DD-RSH-CAM predicts that YLuC3N6 [R3] (on the lattice of LuScC3N6) has a theoretical energy band gap of 6.14 eV.
DFT (r2SCAN) predicts that lead zirconate [R-3] (ε = +1.5% along [0001], all other strain components zero) has an electron effective mass of 0.95 m₀.
DFT-PBEsol predicts that HfTiAsP [P63mc] has a V/N of 17.0 Å³/atom.
WC predicts that Co3Zn4 [R-3m] (with the lattice vectors of Ir3Zn4) (remark: doubtful: a control may not isolate what it is meant to, or may not be quite as described) has a net spin moment of 0.41 μ_B/atom.
DFT (r2SCAN) predicts that Cs2CaZn2Te4 [C2/m] has a V/N of 36.4 Å³/atom.
DFT (LDA) gives RbCrTeO6 [P312] (external pressure of 10 GPa) a highest spin moment of any atom of 0.903 μB.
DFT (r2SCAN) gives MgGa2SnN4 [Pmm2] (-2.4% [010] uniaxial strain) a theoretical minimum direct band gap of 0.948 eV.
r²SCAN+SOC predicts that Li3CuI4 [Amm2] has an electron effective mass of 0.29 m₀.
DFT (r2SCAN) predicts that Ga5Al2P3Sb4 [R3m] (+1% biaxial strain in the (0001) plane) has a V/N of 25.5 Å³/atom.
DFT-PBEsol predicts that BiSbS3 [Cc] has a mass density of 5.894 g cm⁻³, a mean distance to the closest neighbouring atom of 2.558 Å, a unit-cell edge length a of 9.988 Å, a b-axis lattice constant of 7.295 Å, a lattice parameter c of 6.977 Å and a β (conventional cell) of 108.8 deg.
DFT (r2SCAN) gives Au5AgSb [P4/mmm] a unit-cell edge length a of 4.088 Å, a lattice parameter c of 8.254 Å, a mass density of 14.62 g cm⁻³, a mean distance to the closest neighbouring atom of 2.879 Å, a minimum distance from Sb to its nearest neighbors of 2.875 Å and a longest Sb bond length in the first coordination shell of 2.875 Å.
DFT (r2SCAN) gives MgRhF6 [P3] a mass density of 4.141 g cm⁻³, a mean distance to the closest neighbouring atom of 1.908 Å, a unit-cell edge length a of 4.987 Å and a lattice parameter c of 13.47 Å.
N12 gives KTlBr2 [R-3m] a V/N of 37.0 Å³/atom.
r²SCANh gives CaCu3InS4 [Ama2] a theoretical minimum direct band gap of 1.876 eV and a median optical transition energy of 5.831 eV.
LAK predicts that TiWS3Se [P3m1] has a DOS near EF (about ±0.4 eV) of 0.257 states/eV per atom.
hybrid DFT (HSE06) gives Zr2OsCo [R-3m] (+1.5% equibiaxial strain in (110)) (remark: not the ground state) a DOS near EF (about ±0.4 eV) of 0.408 states/eV per atom, a highest spin moment of any atom of 1.892 μB, an energy difference ΔE with respect to the unstrained lattice of 7.074 meV atom⁻¹ and an avg. in-plane stress (+ = tension) of 4.221 GPa.
hybrid DFT (HSE06) predicts that Rb3NbSe3Te [Cc] has a V/N of 38.9 Å³/atom.
PET-MAD-S 1.6 (machine-learned potential) gives SrGeCl6 [R-3m] a modulus of rigidity (Hill average) of 8.01 GPa, an aggregate Young's modulus Y (VRH) of 20.42 GPa, an elastic stiffness coefficient c11 of 17.15 GPa, an elastic stiffness coefficient c12 of 5.19 GPa, an elastic stiffness coefficient c13 of 13.52 GPa and an elastic stiffness coefficient c33 of 73.27 GPa.
DFT (r2SCAN) predicts that Rb2PbI4 [C2/m] has an E_form of -1.45 eV atom⁻¹.
DFT (r2SCAN) gives CaLuSeS [P4mm] a V/N of 22.2 Å³/atom.
hybrid DFT (HSE06) predicts that W4Nb3ReSn4 [Amm2] has a V/N of 19.2 Å³/atom.
DFT-PBEsol predicts that NaIrF6 [R-3m] has a net spin moment of 0.25 μ_B/atom.
GFN1-xTB (tight binding) predicts that GaAl5As6 [Pmm2] (at 2 GPa) has a V/N of 21.4 Å³/atom.
SevenNet-l3i5+D3(BJ) (machine-learned potential) gives GaAlPAs [Pmm2] (+0.75% equibiaxial strain in (100)) an energy difference ΔE with respect to the unstrained lattice of 1.076 meV atom⁻¹ and an avg. in-plane stress (+ = tension) of 1.069 GPa.